Simulation summary

wurtzite AlN [P63mc], N on Al's site, charge 0, Cs symmetry / HSE06 at r2SCAN's lattice / average N–N bond length over 3 bonds to the defect N 1.529 Å
beta-trisilicon tetranitride, antisite N on the Si sublattice, C1 geometry, q = 0 / PBEsol at r2SCAN's lattice (remark: further local modes may be missing) / average N–N bond length over 3 bonds to the defect N 1.434 Å
wurtzite gallium mononitride, antisite N on the Ga sublattice, charge state +1, C_3v symmetry / HSE06 at r2SCAN's lattice / average N–N bond length over 3 bonds to the defect N 1.444 Å